Calculated properties

gas-phase reaction TiF4 + H2S → TiF3(SH) + HF | CCSD(T)//PBE0-D3(BJ) (remark: not checked against measurements; the barrier from the reactants' complex may be much higher) | enthalpy of activation at 298 K (one step, relative to separated reactants) 82.1 kJ mol⁻¹
gaseous BCl2(OSiH3), name: dichloro(siloxy)borane | binary-encounter-Bethe (BEB) theory on Hartree-Fock orbitals with an ωB97M-V threshold (remark: not checked against measurements) | peak total electron-impact ionisation cross-section 12.4 Å² | energy of the electron-impact ionisation cross-section maximum 74 eV
SiH(NMe2)3 adsorbed on bare NiSi(010), in the setting Pnma, whose b is the shortest axis, coverage 0.89 per nm², reacted: split into SiC6H18N3 (on Si) and H (on Ni), 1 Si-H bond opened | rev-vdW-DF2 (remark: not checked against measurements; the thin slab distorts; the surface is metastable, as it has a lower form; other products may be lower) | adsorption energy of the reacted state relative to the gas-phase molecule (negative if exothermic) -1.81 eV
wurtzite ZnO(0001) capacitor with short-circuited Pt(111) electrodes, 8 cation planes thick, fcc Pt strained to fit the film, abrupt single-domain model | r2SCAN+rVV10 (remark: not checked against measurements; carriers spilled into the film in r2SCAN+rVV10, so barriers and fields reflect a pinned band edge, not the interface) | E_z in the film (+z along the out-of-plane polarization) 3.5 MV/cm